Computed values

HSE06 on r2SCAN geometries predicts that an O atom (bonded to 1 Ga and 3 Zn; 2.73 Å from the defect) at an O vacancy holding one H (charge -1; as H on metal; the missing O was bonded to 2 In and 2 Zn; nearest metals In at 2.0 Å, Zn at 2.0 Å, In at 2.5 Å, Zn at 2.8 Å and Ga at 3.6 Å) in amorphous-phase InGaZnO4 (remark: such values missed their lab check; a learned potential made the glass; it may ionize in a larger cell; metals trap two of the electrons, and in HSE06 such forms are almost never as stable as charge +1) has a ¹⁷O quadrupolar coupling constant C_Q of 3.70 MHz.